LaRu2Si2 (I4/mmm), r2SCAN-optimized geometry
functional: r2SCAN + Boltzmann transport with a constant mean free path
remark: not checked against measurements
transverse Lorentz-force magnetoresistance Δρ/ρ (mean over three axes, B × MFP = 100 T nm): 0.55 %
transverse Lorentz-force magnetoresistance Δρ/ρ (mean over three axes, B × MFP = 1000 T nm): 19 %
longitudinal orbital MR (three-axis average, field × mean free path = 100 T nm): 0.19 %
longitudinal orbital MR (three-axis average, field × mean free path = 1000 T nm): 3.7 %

NiSb3 (Im-3), r2SCAN-optimized geometry
functional: PBEsol + Boltzmann transport with a constant mean free path
remark: not checked against measurements
transverse Lorentz-force magnetoresistance Δρ/ρ (mean over three axes, B × MFP = 100 T nm): 4.2 %
transverse Lorentz-force magnetoresistance Δρ/ρ (mean over three axes, B × MFP = 1000 T nm): 52 %
longitudinal orbital MR (three-axis average, field × mean free path = 100 T nm): 1.5 %
longitudinal orbital MR (three-axis average, field × mean free path = 1000 T nm): 17 %

Hf2Ni2Sn (P4/mbm), r2SCAN-optimized geometry
functional: PBEsol + Boltzmann transport with a constant mean free path
remark: not checked against measurements
transverse Lorentz-force magnetoresistance Δρ/ρ (mean over three axes, B × MFP = 100 T nm): 1.2 %
transverse Lorentz-force magnetoresistance Δρ/ρ (mean over three axes, B × MFP = 1000 T nm): 38 %
longitudinal orbital MR (three-axis average, field × mean free path = 100 T nm): 0.79 %
longitudinal orbital MR (three-axis average, field × mean free path = 1000 T nm): 20 %

Ca2AgSi3 (Fmmm), r2SCAN-relaxed structure, a < b < c
functional: PBEsol + Boltzmann transport with a constant mean free path
remark: not checked against measurements
transverse Lorentz-force magnetoresistance Δρ/ρ (mean over three axes, B × MFP = 100 T nm): 0.86 %
transverse Lorentz-force magnetoresistance Δρ/ρ (mean over three axes, B × MFP = 1000 T nm): 34 %
longitudinal orbital MR (three-axis average, field × mean free path = 100 T nm): 0.18 %
longitudinal orbital MR (three-axis average, field × mean free path = 1000 T nm): 3.0 %

LaAg3Al2 (P6/mmm), r2SCAN structure
functional: r2SCAN + spin-orbit coupling + Boltzmann transport with a constant mean free path
remark: not checked against measurements
transverse Lorentz-force magnetoresistance Δρ/ρ (mean over three axes, B × MFP = 100 T nm): 1.8 %
transverse Lorentz-force magnetoresistance Δρ/ρ (mean over three axes, B × MFP = 1000 T nm): 50 %
longitudinal orbital MR (three-axis average, field × mean free path = 100 T nm): 0.83 %
longitudinal orbital MR (three-axis average, field × mean free path = 1000 T nm): 18 %

PbTa3S6 (P6_3/mcm), r2SCAN-optimized geometry
functional: LAK + Boltzmann transport with a constant mean free path
remark: not checked against measurements
transverse Lorentz-force magnetoresistance Δρ/ρ (mean over three axes, B × MFP = 100 T nm): 1.6 %
transverse Lorentz-force magnetoresistance Δρ/ρ (mean over three axes, B × MFP = 1000 T nm): 35 %
longitudinal orbital MR (three-axis average, field × mean free path = 100 T nm): 0.049 %
longitudinal orbital MR (three-axis average, field × mean free path = 1000 T nm): 0.35 %

anti-NiAs-type niobium(III) nitride, r2SCAN-optimized geometry
functional: r2SCAN + Boltzmann transport with a constant mean free path
remark: not checked against measurements
transverse Lorentz-force magnetoresistance Δρ/ρ (mean over three axes, B × MFP = 100 T nm): 0.31 %
transverse Lorentz-force magnetoresistance Δρ/ρ (mean over three axes, B × MFP = 1000 T nm): 21 %
longitudinal orbital MR (three-axis average, field × mean free path = 100 T nm): 0.016 %
longitudinal orbital MR (three-axis average, field × mean free path = 1000 T nm): 0.69 %

LaPt4Ge12 (Im-3), r2SCAN-optimized geometry
functional: r2SCAN + spin-orbit coupling + Boltzmann transport with a constant mean free path
remark: not checked against measurements
transverse Lorentz-force magnetoresistance Δρ/ρ (mean over three axes, B × MFP = 100 T nm): 4.5 %
transverse Lorentz-force magnetoresistance Δρ/ρ (mean over three axes, B × MFP = 1000 T nm): 110 %
longitudinal orbital MR (three-axis average, field × mean free path = 100 T nm): 2.2 %
longitudinal orbital MR (three-axis average, field × mean free path = 1000 T nm): 34 %